[r²SCAN+rVV10] unsupported (110) nanosheet comprising 6 cationic layers of t-Hf0.5Zr0.5O2 (P42/nmc), hkl for a 3.6 × 3.6 × 5.2 Å cell, Hf/Zr planes alternating, +2 O (peroxide) per face per 26 Å² (remark: not checked against measurements; it may have no barrier to the lower form; only metastable): change from the bulk in the spacing between cation layers 1 and 2 (counted from the surface, mean of both faces) = -4.2 %, change from the bulk in the spacing between cation layers 2 and 3 (counted from the surface, mean of both faces) = 2.2 %, change from the bulk in the spacing between cation layers 3 and 4 (counted from the surface, mean of both faces) = -0.3 %
[r²SCAN+rVV10] unsupported (101) nanosheet comprising 8 cationic layers of t-ZrO2 (P42/nmc), indices defined for lattice constants 3.6, 3.6, 5.2 Å, nothing adsorbed (remark: this method missed its lab check): change from the bulk in the spacing between cation layers 1 and 2 (counted from the surface, mean of both faces) = -1.8 %, change from the bulk in the spacing between cation layers 2 and 3 (counted from the surface, mean of both faces) = -0.2 %, change from the bulk in the spacing between cation layers 3 and 4 (counted from the surface, mean of both faces) = -0.2 %, change from the bulk in the spacing between cation layers 4 and 5 (counted from the surface, mean of both faces) = -0.1 %
[r²SCAN+rVV10] m-HfO2 (110) slab in vacuum (P21/c, 8 cation layers), 1 O replaced by 2 Cl apiece on each surface per 38 Å² cell (remark: not checked against measurements): change from the bulk in the spacing between cation layers 1 and 2 (counted from the surface, mean of both faces) = -4.5 %, change from the bulk in the spacing between cation layers 2 and 3 (counted from the surface, mean of both faces) = 2.0 %, change from the bulk in the spacing between cation layers 3 and 4 (counted from the surface, mean of both faces) = -0.8 %, change from the bulk in the spacing between cation layers 4 and 5 (counted from the surface, mean of both faces) = 0.6 %
[r²SCAN+rVV10] a free-standing (110) film of 8 cation layers cut from cubic (fluorite, Fm-3m) CeO2, at -2% biaxial strain, bare (remark: this method missed its lab check): change from the bulk in the spacing between cation layers 1 and 2 (counted from the surface, mean of both faces) = -11.7 %, change from the bulk in the spacing between cation layers 2 and 3 (counted from the surface, mean of both faces) = 5.5 %, change from the bulk in the spacing between cation layers 3 and 4 (counted from the surface, mean of both faces) = -2.3 %, change from the bulk in the spacing between cation layers 4 and 5 (counted from the surface, mean of both faces) = 1.7 %
[r²SCAN+rVV10] isolated AlN(11-20) slab of 10 cation planes built from the P6_3mc wurtzite phase, 27 Å² surface cell, 1 HCl added to each of the top and bottom faces (remark: not checked against measurements): change from the bulk in the spacing between cation layers 1 and 2 (counted from the surface, mean of both faces) = -5.5 %, change from the bulk in the spacing between cation layers 2 and 3 (counted from the surface, mean of both faces) = 0.8 %, change from the bulk in the spacing between cation layers 3 and 4 (counted from the surface, mean of both faces) = 0.0 %, change from the bulk in the spacing between cation layers 4 and 5 (counted from the surface, mean of both faces) = 0.0 %, change from the bulk in the spacing between cation layers 5 and 6 (counted from the surface, mean of both faces) = 0.1 %
[r²SCAN+rVV10] unsupported 6-cation-layer slab model of the brookite TiO2 (100) surface, orientation given for a 9.2 × 5.4 × 5.1 Å bulk cell, uncapped film at its equilibrium in-plane lattice constants, areas referred to the as-cut film (remark: this method missed its lab check): change from the bulk in the spacing between cation layers 1 and 2 (counted from the surface, mean of both faces) = -5.8 %, change from the bulk in the spacing between cation layers 2 and 3 (counted from the surface, mean of both faces) = -1.5 %, change from the bulk in the spacing between cation layers 3 and 4 (counted from the surface, mean of both faces) = -3.0 %
[r²SCAN+rVV10] free-standing rutile (P42/mnm) GeO2(110) slab with 4 cation layers, in-plane lattice constants optimized, areas taken before relaxation, unpassivated (remark: this method missed its lab check): change from the bulk in the spacing between cation layers 1 and 2 (counted from the surface, mean of both faces) = 1.0 %, change from the bulk in the spacing between cation layers 2 and 3 (counted from the surface, mean of both faces) = 1.5 %
[r²SCAN+rVV10] isolated ZnO(10-10) slab of 6 cation planes built from the P6_3mc wurtzite phase, 2×1 cell of area 34 Å², 2 O on each side replaced one-for-one with NH (remark: not checked against measurements): change from the bulk in the spacing between cation layers 1 and 2 (counted from the surface, mean of both faces) = -2.7 %, change from the bulk in the spacing between cation layers 2 and 3 (counted from the surface, mean of both faces) = -0.5 %, change from the bulk in the spacing between cation layers 3 and 4 (counted from the surface, mean of both faces) = -0.4 %
[r²SCAN+rVV10] C2/m β-Ga2O3 as a free-standing (001) film of 6 cation layers, 12.2 × 3.0 × 5.8 Å cell setting, 2×1 lateral supercell, uptake of 1 H2O per 37 Å² of each surface (remark: not checked against measurements): change from the bulk in the spacing between cation layers 1 and 2 (counted from the surface, mean of both faces) = 0.3 %, change from the bulk in the spacing between cation layers 2 and 3 (counted from the surface, mean of both faces) = -0.1 %, change from the bulk in the spacing between cation layers 3 and 4 (counted from the surface, mean of both faces) = -0.2 %
[r²SCAN+rVV10] isolated GaN(11-20) slab of 10 cation planes built from the P6_3mc wurtzite phase, 29 Å² surface cell, 1 NH3 added to each of the top and bottom faces (remark: not checked against measurements): change from the bulk in the spacing between cation layers 1 and 2 (counted from the surface, mean of both faces) = -6.0 %, change from the bulk in the spacing between cation layers 2 and 3 (counted from the surface, mean of both faces) = 1.4 %, change from the bulk in the spacing between cation layers 3 and 4 (counted from the surface, mean of both faces) = -0.5 %, change from the bulk in the spacing between cation layers 4 and 5 (counted from the surface, mean of both faces) = 0.0 %, change from the bulk in the spacing between cation layers 5 and 6 (counted from the surface, mean of both faces) = -0.2 %
[r²SCAN+rVV10] theta-Al2O3 (100) slab model (space group C2/m, 6 cation layers, no substrate), 11.8 × 2.9 × 5.6 Å cell setting, 2×1 lateral supercell, uptake of 3 HF per 33 Å² of each surface (remark: not checked against measurements): change from the bulk in the spacing between cation layers 1 and 2 (counted from the surface, mean of both faces) = 0.2 %, change from the bulk in the spacing between cation layers 2 and 3 (counted from the surface, mean of both faces) = 0.3 %, change from the bulk in the spacing between cation layers 3 and 4 (counted from the surface, mean of both faces) = 0.0 %
[r²SCAN+rVV10] free-standing (0001) film of 4 cation layers cut from hexagonal (P-3m1) La2O3, 3.9 × 3.9 × 6.1 Å cell setting, 2×2 lateral supercell, uptake of 7 H2O per 53 Å² of each surface (remark: not checked against measurements; the film left that phase as it relaxed, and what it became depends on the search; the phase may yet survive in DFT): change from the bulk in the spacing between cation layers 1 and 2 (counted from the surface, mean of both faces) = 14.3 %, change from the bulk in the spacing between cation layers 2 and 3 (counted from the surface, mean of both faces) = 1.1 %